Simulation summary

Fe<sub>2</sub>LaP<sub>2</sub> in I4/mmm, species: P
functional: r2SCAN+rVV10
energy to give off solid P: 0.88 eV per P atom
mass that the first step gives off as P: 3.3 %